Computed values

| formula | case | theory | remark | result |
|---|---|---|---|---|
| bare MgO(100) | surface Mg atom (bonded to 5 O, and to Cl of the adsorbate; 0.1 Å above the adsorbate-free surface's top heavy atom; one of 2 alike) beside intact adsorbed SiH2Cl2, coverage 0.71 per nm² | PBEsol ΔSCF on r2SCAN+rVV10 geometries | its lab check passed, but had no case like this; a bond of the surface opens | magnesium 2p3/2 core-electron binding energy shift (ΔCEBE) from the same level in the substrate 0.70 eV |
| bare amorphous InGaZnO4 substrate | Mg atom (in C5H5Mg; bonded to 3 C, and to 3 O of the surface) of reacted MgCp2 (split into C5H5Mg (on O and Zn) and C5H5 (on In)), coverage 0.86 per nm² | r2SCAN ΔSCF on r2SCAN+rVV10 geometries | not checked against measurements; one small patch, and a learned potential made the glass; other products may be lower | core-level Mg 2p3/2 binding-energy shift (relative to Mg bonded to 10 C in gaseous MgCp2) -0.59 eV; initial-state part of the Mg 2p3/2 shift (relative to Mg bonded to 10 C in gaseous MgCp2) 0.46 eV; final-state (screening) part of the Mg 2p3/2 shift (relative to Mg bonded to 10 C in gaseous MgCp2) -1.05 eV |
| (101) face of alpha-cristobalite SiO2 carrying 4.9 hydroxyls per square nanometre as single silanols | Mg atom (in C16H36MgN4; bonded to 2 N, and to 2 O of the surface) of reacted bis(N,N'-diisopropylacetamidinato)magnesium (turned into C16H36MgN4 (with H2 from the slab, on O)), coverage 0.61 per nm² | PBEsol ΔSCF on r2SCAN+rVV10 geometries | not checked against measurements; other products may be lower | core-level Mg 2p3/2 binding-energy shift (relative to Mg bonded to 4 N in gaseous Mg(iPr-amd)2) 0.86 eV |